Calculated properties

Bi3AsSe6 [Cm], two-dimensional (2D) nanosheet, 1 layer thick; LDA; computed VBM–CBM gap 0.63 eV